Calculated properties

r²SCAN-D4//ωB97X-D3(BJ) run on gaseous MnBr(CO)4, name: bromotetracarbonylmanganese (remark: not checked against measurements) finished: adiabatic ionization energy = 9.16 eV, EA_v = 2.26 eV, adiabatic electron affinity (AEA) = 2.67 eV, anion vertical detachment energy = 2.82 eV
HISS run on F_O defect in a-In-Ga-Zn-O with a cation ratio of In:Ga:Zn = 3:2:1, O site, first shell in the undefected cell: 2 Ga at 1.88, 1.89 Å + 2 In at 2.25, 2.29 Å (remark: a learned potential made the glass; not checked against measurements; one site in one model; includes a lasting rearrangement of the glass) finished: transition level (1+/1-) below Ec = -0.33 eV
r²SCAN ΔSCF on r²SCAN+rVV10 geometries run on surface of dried amorphous SiO2, with exposed Si atoms under strain and 1.4 free OH per square nanometre, N atom (bonded to 2 C and Si, and to Si of the surface) of intact adsorbed SiMe3(NMe2), coverage 0.69 × 10¹⁴ cm⁻² (remark: not checked against measurements; one small patch, and a learned potential made the glass; the surface is metastable, as it has a lower form) finished: N 1s core-electron binding energy (CEBE) relative to that of N with 2 C and one Si as bonded neighbours in the free Me3SiNMe2 molecule = 2.39 eV, N 1s core-level shift in the initial-state approximation, referenced to N bonded to 2 C and Si in gaseous Me3SiNMe2 = 3.44 eV, N 1s XPS shift, final-state part (ref. N bonded to 2 C and 1 Si in SiMe3(NMe2) gas) = -1.05 eV
r²SCAN+rVV10 run on polar orthorhombic (Pca21) Hf0.5Zr0.5O2 with La on 12.5% of the cation sites and Nb on 12.5% of the cation sites, stress-free, one quasi-random Hf12Zr12La4Nb4O64 cell, single domain, axis 1 the long one and 3 along the polarization as counted from fluorite (remark: not checked against measurements; linear only in small strains) finished: C44 = 76 GPa, C55 = 63 GPa, C66 = 102 GPa
LAK on r²SCAN geometries run on low-density amorphous InGaZnO4 (5.53 g/cm³), O atom (bonded to 1 In, 1 Ga and 1 Zn at 1.85 to 2.08 Å), pristine structure from quench run 4 (remark: such values missed their lab check; a learned potential made the glass) finished: C_Q (e²qQ/h) of ¹⁷O = 3.41 MHz
transition-state theory on rev-vdW-DF2//r²SCAN+rVV10 run on clean Mo(110), reaction CH3S* → CH3* + S* at a full inhibitor layer of methanethiol (bound by MeSH → CH3S* + ½ H2; 7.8 per nm²), 1.54 nm² surface unit cell (remark: r2SCAN+rVV10 missed its lab check on layers' densities and losses; the products may lie far above their lowest places) finished: base-10 logarithm of the reverse rate coefficient in s⁻¹ at 250 °C = 5.4
RPBE//rev-vdW-DF2 run on splitting of Ti(HBr)NBr3* into TiNBr3* + HBr* on the mixed nitrogen/titanium-terminated TiN(100) surface (remark: freeing the products takes more than this barrier; only an estimate, as no saddle converged; a reactant or product has no intact minimum; the top lies below the separated reactants or products) finished: barrier height from the adsorbed reactant to the transition state = -0.04 eV
r²SCAN+rVV10 with PBEsol's Born charges and ε∞ run on (111) superlattice composed of the perovskites SrTiO3 and CaTiO3, 2 and 2 cation planes in turn, stress-free, space group P1, pseudocubic axes a ≤ b ≤ c, single domain at 0 K and fixed strain (remark: this method missed its lab check; a very soft mode makes the permittivity uncertain normal to the layers; functionals disagree over twofold along one direction; functionals disagree on whether it's polar; the cell is polar, so this may be a frozen ferroelectric's response; omits the quantum motion that keeps real SrTiO3 non-polar) finished: average total (electronic + ionic) dielectric constant = 1470, out-of-plane static relative permittivity = 2470, a-axis static dielectric constant = 1190, static dielectric constant along b = 1450, static relative permittivity along the c axis = 1760
ωB97M-V//ωB97X-D3(BJ) run on neutral loss of Cl from rearranged gaseous CoHCl⁺ yielding the fragment ion CoH⁺ (remark: not checked against measurements) finished: dissociation energy at 0 K = 3.52 eV
PBE0-D3(BJ)/SMD//B3LYP-D4 run on SiF3–CH3 + HF (aqueous Si–C cleavage, low-k organosilicate cluster model), 6 extra explicit H2O, [etchant] = 1 M, associative pathway (remark: this method missed its lab check) finished: ΔGPC relative to isolated reactants (T = 25 °C) = -68.9 kJ mol⁻¹
r²SCAN+rVV10//rev-vdW-DF2 run on reaction RuH2(PF3)4(g) + 18 AlH3(N(CH3)3)(g) → RuAl6(s) + 12 AlH2F(g) + 18 N(CH3)3(g) + 10 H2(g) + 4 PH3(g) (remark: this method missed its lab check, putting depositions too far uphill) finished: electronic contribution to the reaction energy = 3.04 eV, Gibbs free energy change at 200 °C for gaseous reactants and products each at 1 bar = -15.75 eV, Gibbs free energy change at 300 °C for gaseous reactants and products each at 1 bar = -19.31 eV, Gibbs free energy change at 400 °C for gaseous reactants and products each at 1 bar = -22.87 eV
ωB97M-V//ωB97X-D3(BJ) run on gas-phase dissociation HfCl3(NMe2)⁺ → HfCl3 + NMe2⁺ (remark: not checked against measurements; a ground state's spin is unsure; the ion is taken intact, though it has a lower isomer) finished: dissociation energy at 0 K = 4.48 eV
DFT-HSE06 run on N on O's site in amorphous In-Ga oxide (In:Ga = 3:1), at an O site originally bonded to In at 2.14 Å, In at 2.19 Å, In at 2.28 Å (remark: a learned potential made the glass; not checked against measurements, and a related check on crystals missed; one site in one model) finished: transition level (1+/1-) above Ev = 2.09 eV
PBEsol ΔSCF on r²SCAN+rVV10 geometries run on hydroxylated monoclinic HfO2(-111) surface (2.3 terminal OH/nm², 2.3 bridging OH/nm²), C atom (bonded to 2 H and 2 C) of intact adsorbed EtCOOH, coverage 0.76 × 10¹⁴ cm⁻² (remark: not checked against measurements; at best metastable, as a reacted form is lower) finished: core-level C 1s binding-energy shift (relative to C bonded to 2 H and 2 C in gaseous EtCOOH) = -0.69 eV
PBE0-D3(BJ)//ωB97X-D3(BJ) run on the gas-phase dissociative electron attachment e⁻ + GeMe3(NMe2) → GeMe3⁻ + NMe2 (remark: not checked against measurements) finished: 0 K thermochemical threshold energy = 1.98 eV
LAK + Landauer transport run on S at the Σ9 (111)/(-1-15)[1-10] asymmetric tilt grain boundary in fcc Cu, on Cu sites, solute coverage 1.0 atoms/nm² (remark: the same calculation in r2SCAN missed its lab check on pure metals' clean boundaries; a lower structure may exist; may not be converged) finished: change in specific resistance relative to the clean grain boundary = 0.134 fΩ m², RA = 0.280 fΩ m², mean electron reflection probability for incidence from the (111) grain = 23.5 %, mean electron reflection probability for incidence from the (-1-15) grain = 24.2 %, G/A (Landauer) = 0.8534 ×10¹⁵ S/m²